DFT results

* the reaction WOCl4* + Si* → WOCl3* + SiCl* on Si-terminated tetragonal WSi2(112) precovered with 12.1 O per nm², 1.24 nm² cell: harmonic transition-state theory on r2SCAN+rVV10//rev-vdW-DF2 (remark: the same calculation in rev-vdW-DF2 missed its lab check on clean surfaces' barriers; the surface itself rearranges; the layer rearranges into a higher form than its reference, and a lower one may exist; an adsorbed state may be short-lived; the barrier may be far too high, as the path may not begin at the reactant's lowest pose; may include a further rebuilding of the surface; a lower path may have been missed) log10 of the reverse rate coefficient in s⁻¹ per surface site at 300 °C, for unit coverages of the reacting species -28.8
* aqueous cleavage of the Sn-O bond of Sn(OH)3-OZn(OH)(H2O)2 (a cluster model of an oxide of In, Ga, Zn or Sn, such as IGZO or ITO) by oxalic acid, 3 additional explicit water molecules, 1 M etchant, alternative to the lowest pathway found, incoming group binds to the metal first: LC-ωPBE-D3(BJ)/SMD//B3LYP-D4 (remark: this method missed its lab check; the metal has fewer neighbors than in many solids, so may react far more easily than its film; the metal may hold too few waters; ωB97M-V's barriers on metals are below measured ones; forms with a further bridge, which can be much lower, were left out) ΔG‡(25 °C, largest rise from reactants or any earlier minimum) 47.4 kJ/mol
* hexagonal La2O3 (space group P-3m1, trigonal), strontium–vacancy complex (SrLa–VO), charge 0, spin 1/2, on the O site with 6 La at a mean 2.73 Å, about Cs symmetry, nucleus: La with 6 O at 2.30 to 2.72 Å, with the most spin: r2SCAN on HSE06 geometries (remark: the isotropic part lacks core polarization) isotropic HFCC for lanthanum-139 158 MHz, ¹³⁹La dipolar hyperfine term A_dip (A∥ = A_iso + 2A_dip) 23.7 MHz
* 4-atom Pd cluster on the bare NiAl(110) surface, lowest-energy isomer identified, without surface reaction: RPBE (remark: the same calculation in r2SCAN+rVV10 missed its lab check; a larger cell may hold a lower, longer shape) binding energy per atom relative to isolated adatoms (positive = bound) 0.09 eV, E_(N−1) + E1 − EN (adsorbed clusters and isolated adatom) 0.18 eV, per-atom atomization energy of the supported cluster, to free atoms and the bare surface 3.28 eV, fragmentation energy into adsorbed clusters of 2 and 2 atoms 0.16 eV
* B1 MgO with 2 of its Mg atoms replaced by B and 1 Mg site left vacant, in 16 formula units, lowest arrangement found, stress-free, space group Fmm2, pseudocubic axes a ≤ b ≤ c: GGA-PBEsol (remark: not checked against measurements) cell length a 4.138 angstrom, cell parameter along the b axis 4.138 angstrom, c-axis lattice constant 4.356 angstrom, Vf.u. 18.64 Å^3, maximum lattice angle deviation from 90° 1.8 °
* Zr_i in amorphous W36Si14N50, optimized from starting points in the largest free-volume pockets, avg. over sites: RPBE on r2SCAN geometries (remark: the same calculation in r2SCAN missed its lab check; a learned potential made the glass; some hops don't start from their lowest state; other atoms move most in some hops; single hops understate the barrier to diffusion) activation energy of the lowest-barrier elementary jump 1.20 eV, E_sol at the saddle point of the easiest hop, referenced to bulk Zr -0.67 eV
* amorphous-phase Y2O3, reaction Y-O + H2 → Y-H + H-O of one molecule with one Y-O bond, one site chosen for a low-lying transition state, bond length 2.29 Å, 6 O on the attacked Y, 3 Y on the leaving O at 104° and 151° to the bond, molecule alongside prior to reaction: r2SCAN+rVV10 (remark: a learned potential made the glass) internuclear distance r between the attacked yttrium and the leaving oxygen 2.36 angstrom, distance of the molecule's attacking hydrogen atom from the attacked yttrium atom 2.55 angstrom, internuclear distance r between the attacking and transferred H atoms of the molecule 0.79 angstrom, O···H distance (leaving atom to transferred atom) 1.74 angstrom
* TaC (space group Fm-3m, cubic), migration of the phosphorus interstitial, at the energy minimum P displaces one C atom and sits on its lattice site: r2SCAN+rVV10 on rescaled r2SCAN geometries (remark: not checked against measurements; the small cell strains the interstitial, raising its energy; the small cell strains the saddle, raising its energy; reaching this path from the most stable site may cost more) classical energy barrier to three-dimensional migration (no ZPE) 2.79 eV, migration energy Em for three-dimensional diffusion including r2SCAN ZPE 2.78 eV
* bare Ir(111), C atom (bonded to 3 H and N; C-N 1.47 Å; one of 5 alike) of intact adsorbed Al(NMe2)3, coverage 0.98 per nm²: PBEsol ΔSCF on r2SCAN+rVV10 geometries (remark: not checked against measurements) core-level C 1s binding-energy shift (relative to C bonded to 3 H and N in gaseous Al(NMe2)3, after adding the adsorbate-free surface's work function) -0.48 eV
* NH2 on Ru(10-15) with 1.2 dmpd nm⁻² preadsorbed, 1.69 nm² cell, dmpd: 2,4-dimethylpentadienyl: r2SCAN+rVV10//rev-vdW-DF2 (remark: the same calculation in rev-vdW-DF2 missed its lab check on clean surfaces; the clean surface's cell may differ in width) change in adsorption energy relative to the clean surface (positive = weaker binding) 0.22 eV
* amorphous In-Ga-Zn-O (In:Ga:Zn = 10:1:1), O atom (of a hydroxyl; neighbours In at 2.12 Å (which has 5 O), Zn at 2.17 Å (4 O), In at 2.35 Å (6 O); H at 0.987 Å; 0.99 Å from the defect) at interstitial H (charge -1; as a hydroxyl; nearest metals In at 2.3 Å, Zn at 2.4 Å, In at 2.5 Å, In at 2.7 Å and In at 2.9 Å): r²SCAN (remark: such values missed their lab check; a learned potential made the glass; it may ionize in a larger cell; metals trap two of the electrons, and in HSE06 such forms are almost never as stable as charge +1; includes a lasting rearrangement of the glass) electric quadrupole coupling constant C_Q of the O-17 nucleus -3.98 MHz, quadrupolar asymmetry 0.25
* cubic GaP, tantalum incorporated on the gallium sublattice (TaGa), charge 0, spin 1, about Td symmetry, nucleus: Ga with 4 P at 2.35 to 2.37 Å, 3.89 Å from the atom with the most spin, mean of 12 alike: HSE (remark: the isotropic part lacks core polarization) ⁶⁹Ga isotropic hyperfine coupling 83.4 MHz, axial hyperfine coupling constant b of ⁶⁹Ga (with A∥ = a + 2b) 2.84 MHz
* reaction Ru(chd)(CO)3* → Ru(chd)(CO)2* + CO* on Al-terminated RuAl(100) precovered with 22.3 Ru per nm², 1.61 nm² cell, chd: 1,3-cyclohexadiene: harmonic transition-state theory on RPBE//rev-vdW-DF2 (remark: the surface itself rearranges; may include the slab's own magnetism; the layer rearranges into a higher form than its reference, and a lower one may exist; an adsorbate's ring lies on the surface, and has nearly left its metal; it may split as it lands; the barrier may be too high, as the path starts above the reactants' lowest state; the search may have missed a lower arrangement of the layer; may be too fast, as any rise to the separated fragments isn't counted) log10 of the rate constant of the forward reaction in s⁻¹ at 200 °C 10.6, log10 of the rate constant of the forward reaction in s⁻¹ at 300 °C 11.1, log10 of the rate constant of the forward reaction in s⁻¹ at 400 °C 11.4
* 4H-SiC (space group P63mc), C on Si's site next to P on Si's site, 4H polytype, charge -1, C1 symmetry, local vibrational mode: the only one found about its light atoms, mainly a stretch of C-P: r²SCAN (remark: further local modes may be missing; may lie within the host's longitudinal optical band) Δν_harm (¹²C→¹³C, one C at 1.71 Å from defect P) -28.6 cm⁻¹
* sinoite (Si2N2O), fluorine–phosphorus complex (FO–PSi), most stable geometry for each charge state: HSE (remark: not checked against measurements) hydrostatic strain-induced shift in formation energy for charge state q = -2 at ΔV/V = -1.5%, with EF at the valence band maximum 255 meV, hydrostatic strain-induced shift in formation energy for charge state q = -2 at ΔV/V = +1.5%, with EF at the valence band maximum -242 meV, strain-induced shift in formation energy under -2% in-plane biaxial strain on (001), q = -2, EF = E_VBM 529 meV, strain-induced shift in formation energy under +2% in-plane biaxial strain on (001), q = -2, EF = E_VBM -490 meV, change in defect formation energy at -1% strain under uniaxial stress along [100], charge state -2, Fermi level at the VBM 85 meV, change in defect formation energy at +1% strain under uniaxial stress along [100], charge state -2, Fermi level at the VBM -104 meV
* monoclinic Ga2O3, phosphorus incorporated on the oxygen sublattice (PO), O site type: 4 × Ga at mean 2.01 Å, spin polarization 1 μB at q = +4 and 0 μB at q = +3: r²SCAN (remark: it has rearranged away from the named sites; one charge is never the lowest (negative U); the same atoms are lower as another defect; an unsure charge correction; such energies were too low in their lab check) vertical emission energy for recombination of a conduction band electron with the defect in charge state +4 0.50 eV